Calculated properties

| Compound | Space group | Case | Method | Result | expt. |
|---|---|---|---|---|---|
| PbAl2ZrO6 | R32, #155 | - | r2SCAN | cell volume per atom 10.5 Å³ per atom | - |
| bcc Mo | - | - | r2SCAN+rVV10 | stiffness matrix element C44 108.3 GPa | C44 110 GPa (bcc, single crystal, 298 K) |
| Hg2ClI | I4mm, #107 | +3% strain along [110], no Poisson relaxation | LDA | lowest optical-branch frequency at the BZ center (negative for an imaginary mode) 19.72 cm-1 | - |
| cubic WO3 | - | uniaxial strain ε = -1% along [001] | GW (G0W0 from LDA) | calculated band gap 1.21 eV | WO3 (P21/c): band gap 2.8 eV (n-type) |